optPBE-vdW gives LuSc3O6 (space group P3m1, No. 156) a ΔEf of -3.68 eV atom⁻¹.
AM05 predicts that TlHg2LiSe2S2 (space group C2, No. 5) (remark: doubtful: it includes the strain energy of another functional's geometry) has a ΔEf of -0.38 eV atom⁻¹.